With PBEsol+D3(BJ), we obtain for the (112̄0) ordered Ga₀.₅Al₀.₅N surface in P3m1, No. 156 (film 4.8 angstroms in thickness) an electron affinity of 3.97 eV.
Calculations on the (001) surface of β-SnF2 in P212121 (12.4 Å film) with PBEsol (remark: doubtful: the cells may differ in a second way, such as a distortion that only some of them made, so their differences needn't come from the stated change) yield an electron affinity of 2.30 eV.
Calculations on the (110) zinc-blende aluminium antimonide surface (film 10.9 angstroms in thickness) with PBE yield an electron affinity of 4.34 eV. Experiment gives it an electron affinity of 3.65 eV (single crystal, (110) face, photoelectric threshold minus gap).
Calculations on the (001) KNaTe surface in Pnma, No. 62 (film 18.7 angstroms in thickness) with HSE06@PBE yield an electron affinity of 1.56 eV.
Calculations on the (010) surface of In2AlAs2Sb in Imm2 (4.3 Å film) with r2SCAN yield an electron affinity of 3.62 eV.
With PBE, we obtain for the (001) surface of LiAlO2 in P41212 (9.4 Å film) an electron affinity of 2.48 eV.
With PBEsol, we obtain for the (0001) surface of 4H-Ge in P63/mmc (13.4 Å film, hydrogen-capped) an electron affinity of 4.11 eV.
Calculations on a sheet of Bi₃Sb₃Se₄Te₅ in Cm, No. 8 (layer count 1) with PBE+D3(BJ) (remark: doubtful) yield an electron affinity of 4.39 eV.